{"formula": "tetragonal Ag2HgGeTe4", "sg": "I-4", "case": "+0.75% biaxial strain parallel to (001)", "xc": "LDA", "V/N [A^3/atom]": 31}